First-principles data

rutile SnO2 (space group P42/mnm), Cd on Sn's site, charge 0, spin 1, about D2h symmetry, nucleus: Sn with 6 O at 2.05 to 2.07 Å, 2.05 Å from the atom with the most spin, mean of 8 alike | HSE06 (remark: the isotropic part lacks core polarization) | smallest-magnitude ¹¹⁹Sn A-tensor principal component: 82.0 MHz | intermediate-magnitude principal value of the ¹¹⁹Sn hyperfine tensor: 85.7 MHz | largest-magnitude principal value of the ¹¹⁹Sn hyperfine tensor: 86.5 MHz